Crystal & Space group & System & Theory & Remark & Highest-frequency Γ mode without LO–TO splitting [cm⁻¹] \\
\hline
GaAlAsSb & Pmc21 & +1% biaxial strain in the (100) plane, other dimensions held & HSE06 hybrid DFT & without LO-TO splitting & 347 \\
ZnCu$_2$Sc$_3$ & #123 & +1% uniaxial strain along [110] & MACE-MPA-0 (machine-learned potential) & without LO-TO splitting & 167 \\